Calculated properties

ordered K₀.₅Li₀.₅TaO₃ in R3, no. 146 was studied in DFT (r2SCAN) (remark: doubtful: it includes the strain energy of another functional's geometry), where its enthalpy of mixing ΔH_mix from the R3c end members LiTaO₃ and KTaO₃ equals 57.95 meV atom⁻¹.